{"formula": "α-cristobalite SiO2(101) with 4.9 single silanols per nm²", "case": "reaction O-Cu(acac)* + N2H4 → O-Cu(NHNH2)* + Hacac (co-reactant's ligand exchange; following O-H* + Cu(acac)2 → O-Cu(acac)* + Hacac; the grafted Cu is bonded to one O of the surface), 1.63 nm² cell", "xc": "transition-state theory on RPBE//r2SCAN+rVV10", "remark": "r2SCAN+rVV10 missed its lab check on barriers", "log₁₀ of the rate of crossing the barrier from the gas, per free site, in s⁻¹, at p = 1 Torr and T = 300 °C": -4.2, "log₁₀ of the rate of crossing the barrier from the gas, per free site, in s⁻¹, at p = 1 Torr and T = 400 °C": -3.3, "log10 of the rate coefficient in s⁻¹ for crossing the barrier out of the adsorbed state at 100 °C": -2.2, "log10 of the rate coefficient in s⁻¹ for crossing the barrier out of the adsorbed state at 200 °C": 1.0, "log10 of the rate coefficient in s⁻¹ for crossing the barrier out of the adsorbed state at 300 °C": 3.1, "log10 of the rate coefficient in s⁻¹ for crossing the barrier out of the adsorbed state at 400 °C": 4.6}